{"formula": "HgMg2S2Te", "sg": "P3m1", "xc": "GGA-PBEsol", "mean atomic volume [Å^3/atom]": 26}
{"formula": "Hf3ZrO2", "sg": "C2/m", "xc": "GGA-PBEsol", "mean atomic volume [Å^3/atom]": 15}